1. hydrogenated amorphous silicon nitride (SiN:H) with 20% H (modelled as Si44N62H26), reaction Si-H + HBr → Si-Br + H2 of one molecule with one Si-H bond, at one 1.47 Å bond picked as typical, with the attacked Si bonded to 1 H and 3 N, and the leaving H to 1 Si, with the molecule beside it, before it reacts: r2SCAN+rVV10 (remark: the glass is a bond-switching model) Si–H distance for the scissile bond (attacked to departing atom) 1.47 angstrom, Si···Br separation of the attacked centre and the guest molecule's Br 3.70 angstrom, distance d(Br–H) between the molecule's Br and the H being transferred 1.43 angstrom, distance of the transferred hydrogen atom from the leaving hydrogen atom 2.19 angstrom
2. amorphous hydrogenated silicon carbide (a-SiC:H) containing 42 at.% hydrogen (Si40C44H60 model), reaction Si-H + HCl → Si-Cl + H2 of one molecule with one Si-H bond, at one 1.48 Å bond picked as typical, with the attacked Si bonded to H at 1.48, C at 1.85, C at 1.87 and C at 1.89 Å, and the leaving H to 1 Si, with the molecule beside it, before it reacts: r2SCAN+rVV10 (remark: the glass is a bond-switching model) Si–H distance for the scissile bond (attacked to departing atom) 1.48 angstrom, Si···Cl separation of the attacked centre and the guest molecule's Cl 5.56 angstrom, distance d(Cl–H) between the molecule's Cl and the H being transferred 1.32 angstrom, distance of the transferred hydrogen atom from the leaving hydrogen atom 3.98 angstrom